Q: What does PBEsol + Boltzmann transport with a constant mean free path give for NaSn2As2 (R-3m) (r2SCAN structure) (remark: not checked against measurements; without dispersion, so weakly bound layers or chains may lie too far apart)?
A: The transverse orbital magnetoresistance Δρ/ρ (averaged over three axes, with field times mean free path at 100 T nm) is 0.91 %, the transverse orbital magnetoresistance Δρ/ρ (averaged over three axes, with field times mean free path at 1000 T nm) is 40 %, the longitudinal orbital magnetoresistance Δρ/ρ (averaged over three axes, with field times mean free path at 100 T nm) is 0.55 % and the longitudinal orbital magnetoresistance Δρ/ρ (averaged over three axes, with field times mean free path at 1000 T nm) is 24 %.

Q: What does r2SCAN + Boltzmann transport with a constant mean free path give for MgBaGe (No. 129) (at the r2SCAN equilibrium geometry) (remark: not checked against measurements; its Fermi surface is small, so slight doping could change this greatly)?
A: The transverse orbital magnetoresistance Δρ/ρ (averaged over three axes, with field times mean free path at 100 T nm) is 3.2 %, the transverse orbital magnetoresistance Δρ/ρ (averaged over three axes, with field times mean free path at 1000 T nm) is 97 %, the longitudinal orbital magnetoresistance Δρ/ρ (averaged over three axes, with field times mean free path at 100 T nm) is 0.86 % and the longitudinal orbital magnetoresistance Δρ/ρ (averaged over three axes, with field times mean free path at 1000 T nm) is 6.8 %.

Q: What does PBEsol + Boltzmann transport with a constant mean free path give for Mo5As4 (No. 87) (at the r2SCAN equilibrium geometry) (remark: not checked against measurements)?
A: The transverse orbital magnetoresistance Δρ/ρ (averaged over three axes, with field times mean free path at 100 T nm) is 1.4 %, the transverse orbital magnetoresistance Δρ/ρ (averaged over three axes, with field times mean free path at 1000 T nm) is 39 %, the longitudinal orbital magnetoresistance Δρ/ρ (averaged over three axes, with field times mean free path at 100 T nm) is 0.82 % and the longitudinal orbital magnetoresistance Δρ/ρ (averaged over three axes, with field times mean free path at 1000 T nm) is 25 %.

Task: estimate the r2SCAN+SOC + Boltzmann transport with a constant mean free path result for Sr3Al2Si2 (Immm) (r2SCAN structure, axes a < b < c) (remark: not checked against measurements).
Answer: transverse orbital magnetoresistance Δρ/ρ (averaged over three axes, with field times mean free path at 100 T nm) 0.55 %, transverse orbital magnetoresistance Δρ/ρ (averaged over three axes, with field times mean free path at 1000 T nm) 29 %, longitudinal orbital magnetoresistance Δρ/ρ (averaged over three axes, with field times mean free path at 100 T nm) 0.18 % and longitudinal orbital magnetoresistance Δρ/ρ (averaged over three axes, with field times mean free path at 1000 T nm) 7.4 %